DFT results

monoclinic Y3Ni2Sn4 (C2/m); r2SCAN; n(Y 4d) per atom summed over filled states: 2.1; centroid of the occupied Y 4d PDOS (EF = 0): -2.14 eV; n(Ni 3d) per atom summed over filled states: 8.9; centroid of the occupied Ni 3d PDOS (EF = 0): -1.60 eV; n(Sn 5s) per atom summed over filled states: 1.4; centroid of the occupied Sn 5s PDOS (EF = 0): -7.79 eV
rhombohedral Li6WO6 (R-3); r2SCAN; n(W 5d) per atom summed over filled states: 3.1; occupied W 5d band center relative to the valence band maximum: -4.05 eV; n(O 2p) per atom summed over filled states: 5.2; occupied O 2p band center relative to the valence band maximum: -1.86 eV
monoclinic Rb3LaEr2Te6 (C2/m); r2SCAN+rVV10; n(Te 5s) per atom summed over filled states: 1.7; occupied Te 5s band center relative to the valence band maximum: -9.92 eV; n(Te 5p) per atom summed over filled states: 4.8; occupied Te 5p band center relative to the valence band maximum: -1.54 eV
monoclinic SrIn2As2 (P2/m); r2SCAN+rVV10; n(In 5s) per atom summed over filled states: 1.1; occupied In 5s band center relative to the valence band maximum: -5.72 eV; n(In 5p) per atom summed over filled states: 1.8; n(As 4s) per atom summed over filled states: 1.6; occupied As 4s band center relative to the valence band maximum: -10.66 eV; n(As 4p) per atom summed over filled states: 4.1
trigonal Rb3TlBe2F8 (P-3m1); r2SCAN; n(F 2p) per atom summed over filled states: 5.7; occupied F 2p band center relative to the valence band maximum: -2.24 eV
orthorhombic In8GaBi2 (Immm); r2SCAN; n(Ga 4p) per atom summed over filled states: 1.7; centroid of the occupied Ga 4p PDOS (EF = 0): -3.71 eV; n(Bi 6s) per atom summed over filled states: 1.7; centroid of the occupied Bi 6s PDOS (EF = 0): -10.68 eV; n(Bi 6p) per atom summed over filled states: 3.1; centroid of the occupied Bi 6p PDOS (EF = 0): -2.67 eV
orthorhombic MnFeO3 (Ibca); r2SCAN+U; n(Mn 3d) per atom summed over filled states: 4.9; occupied Mn 3d band center relative to the valence band maximum: -3.56 eV; n(Fe 3d) per atom summed over filled states: 5.6; occupied Fe 3d band center relative to the valence band maximum: -6.21 eV; n(O 2p) per atom summed over filled states: 5.1; occupied O 2p band center relative to the valence band maximum: -3.51 eV
monoclinic CdInF3 (C2/m); r2SCAN+rVV10; n(Cd 4d) per atom summed over filled states: 10; occupied Cd 4d band center relative to the valence band maximum: -8.24 eV; n(In 5s) per atom summed over filled states: 1.5; occupied In 5s band center relative to the valence band maximum: -2.63 eV; n(In 5p) per atom summed over filled states: 0.8; occupied In 5p band center relative to the valence band maximum: -4.04 eV
monoclinic Y2Ir2Si2C (C2/m); r2SCAN; n(C 2p) per atom summed over filled states: 3.2; centroid of the occupied C 2p PDOS (EF = 0): -5.43 eV
spinel ZnMn2O4; r2SCAN+U; n(Zn 3d) per atom summed over filled states: 9.9; occupied Zn 3d band center relative to the valence band maximum: -5.29 eV; n(Mn 3d) per atom summed over filled states: 4.9; occupied Mn 3d band center relative to the valence band maximum: -3.71 eV; n(O 2p) per atom summed over filled states: 5.2; occupied O 2p band center relative to the valence band maximum: -3.79 eV
X1-Nd2SiO5; r2SCAN; n(Nd 5d) per atom summed over filled states: 1.2; occupied Nd 5d band center relative to the valence band maximum: -2.26 eV; n(Si 3p) per atom summed over filled states: 0.9; occupied Si 3p band center relative to the valence band maximum: -3.73 eV; n(O 2p) per atom summed over filled states: 5.0; occupied O 2p band center relative to the valence band maximum: -1.90 eV
orthorhombic KNaSe3 (Cmc2_1); r2SCAN+rVV10; n(K 3p) per atom summed over filled states: 6.0; occupied K 3p band center relative to the valence band maximum: -13.51 eV; n(Se 4p) per atom summed over filled states: 4.5; occupied Se 4p band center relative to the valence band maximum: -2.34 eV
Heusler Co2FeGe (Fm-3m); r2SCAN; n(Ge 4p) per atom summed over filled states: 3.4; centroid of the occupied Ge 4p PDOS (EF = 0): -5.06 eV
hexagonal Sr2Au3Al6 (P-62m); r2SCAN; n(Au 5d) per atom summed over filled states: 9.6; centroid of the occupied Au 5d PDOS (EF = 0): -5.38 eV; n(Al 3p) per atom summed over filled states: 2.4; centroid of the occupied Al 3p PDOS (EF = 0): -3.01 eV
Sc2Cu4Ga3 (Cmce); r2SCAN; n(Ga 4p) per atom summed over filled states: 2.7; centroid of the occupied Ga 4p PDOS (EF = 0): -3.31 eV
CoRuGa2 (P4/mmm); r2SCAN; n(Ga 4p) per atom summed over filled states: 2.2; centroid of the occupied Ga 4p PDOS (EF = 0): -4.29 eV